crystal; system; theory; mean separation of the defect's silicon atom from 4 neighbouring oxygen atoms [angstrom]
m-HfO2; pair made of substitutional Mg on the Hf site and substitutional Si on the Hf site, C1 geometry, q = -2; RPBE at r2SCAN's lattice; 1.684